FeRhAu (space group P4/nmm) | r2SCAN meta-GGA | density of states N(E) averaged over approximately E_F ± 0.2 eV: 0.986 states/eV per atom | spin polarization near E_F: -15.58 % | largest atomic spin magnetic moment: 3.133 μ_B
KRuO3 (space group Pm-3m) | LDA (VWN) | density of states N(E) averaged over approximately E_F ± 0.2 eV: 0.756 states/eV per atom
Nb8V (space group I4/mmm) | r2SCAN meta-GGA | density of states N(E) averaged over approximately E_F ± 0.2 eV: 1.430 states/eV per atom
Ta3Hf2W3 (space group Immm), on the lattice of Ta3Nb2W3 | DFT (PBEsol) | density of states N(E) averaged over approximately E_F ± 0.2 eV: 1.005 states/eV per atom
Hf4VCrN4 (space group Cm) | v2-sregTM | density of states N(E) averaged over approximately E_F ± 0.2 eV: 0.418 states/eV per atom
Sc4IrCu3 (space group P4/mmm) | PBEsol+SOC | density of states N(E) averaged over approximately E_F ± 0.2 eV: 0.757 states/eV per atom
Ag5Li3 (space group P4/mmm), +1% equibiaxial strain in (110), other strain components zero | HSE06 hybrid DFT | density of states N(E) averaged over approximately E_F ± 0.2 eV: 0.283 states/eV per atom
MgIrNiIn (space group F-43m) | DFT (PBEsol) | density of states N(E) averaged over approximately E_F ± 0.2 eV: 0.478 states/eV per atom | average Fermi velocity: 5.097 10⁵ m/s